Computed values

Calculations on interstitial manganese in hexagonal NbSi2 (niobium disilicide) (space group P6_222) with PBEsol on r²SCAN geometries (remark: not checked against measurements) yield a solution energy (against bulk Mn) of 1.88 eV. With PBEsol on r²SCAN geometries, we obtain for Ni on Ag's site in Ag (space group Fm-3m) (remark: not checked against measurements) a solution energy (against bulk Ni) of 0.74 eV. Calculations on Re on Ru's site in RuSi (space group Pm-3m) with optB86b-vdW on r²SCAN geometries (remark: not checked against measurements) yield a solution energy (against bulk Re and bulk Ru) of 0.67 eV. Calculations on Cl bound to the Ru vacancy in cubic RuTi (space group Pm-3m) (Cl coordinated by 4 Ti and 1 Ru, vacancy formation energy included, Cl referenced to Cl2 gas and removed Ru to elemental Ru) with PBEsol on rescaled r²SCAN geometries (remark: not checked against measurements) yield a solution energy (without zero-point energy) of 2.86 eV and a solution energy (with zero-point energy from r2SCAN) of 2.89 eV. With r²SCAN+rVV10 on rescaled r²SCAN geometries, we obtain for interstitial fluorine in hexagonal Zr (zirconium) (space group P6_3/mmc) (F absorbed from F2 gas into its preferred site, coordinated to 6 Zr) (remark: not checked against measurements) a solution energy (without zero-point energy) of -4.34 eV and a solution energy (with zero-point energy from r2SCAN) of -4.32 eV. With DFT (r2SCAN), we obtain for interstitially incorporated Pt in amorphous InGaZnO4 (q = +4 e, Fermi level in mid-gap, arithmetic mean over the global-minimum sites of the cells) (remark: not checked against measurements; a learned potential made the glass) a solution energy (against bulk Pt) of 1.52 eV and a solution energy (against a free Pt atom) of -4.15 eV. With PBEsol on r²SCAN geometries, we obtain for interstitial gold in tetragonal TiTaN2 (space group I4_1/amd) (chemically ordered alloy) (remark: not checked against measurements; it pushes an atom of N off its site) a solution energy (against bulk Au) of 10.66 eV. Calculations on a vanadium dopant on a titanium site in tetragonal TiAlN2 (space group I4_1/amd) (chemically ordered alloy) with optB86b-vdW on r²SCAN geometries (remark: not checked against measurements) yield a solution energy (against bulk V and bulk Ti) of 1.29 eV. Calculations on a rhodium dopant on a silicon site in cubic Ni3Si (trinickel silicide) (space group Pm-3m) (rich limits from the elemental reference phases or the onset of spontaneous vacancy formation, neglecting secondary compound phases) with RPBE on r²SCAN geometries (remark: not checked against measurements) yield a solution energy (Ni-rich, Rh from bulk Rh) of 1.10 eV and a solution energy (Si-rich, Rh from bulk Rh) of 2.80 eV. With optB86b-vdW on r²SCAN geometries, we obtain for a rhenium dopant on a silicon site in orthorhombic Ni2Si (dinickel silicide) (space group Pnma) (rich limits from the elemental reference phases or the onset of spontaneous vacancy formation, neglecting secondary compound phases) (remark: not checked against measurements) a solution energy (Ni-rich, Re from bulk Re) of 1.63 eV and a solution energy (Si-rich, Re from bulk Re) of 3.24 eV. With DFT (r2SCAN), we obtain for an antimony dopant on a nitrogen site in hexagonal NbN (niobium(III) nitride) (space group P-6m2) (rich limits from the elemental reference phases or the onset of spontaneous vacancy formation, neglecting secondary compound phases) (remark: not checked against measurements) a solution energy (Nb-rich, Sb from bulk Sb) of 7.64 eV and a solution energy (N-rich, Sb from bulk Sb) of 10.30 eV. Calculations on an extra V atom in amorphous Ir45Ta55 (relaxed from the largest voids, mean over sites) with RPBE on r²SCAN geometries (remark: not checked against measurements; a learned potential made the glass) yield a solution energy (against bulk V) of 0.10 eV and a solution energy at the easiest hop's saddle (against bulk V) of 1.31 eV.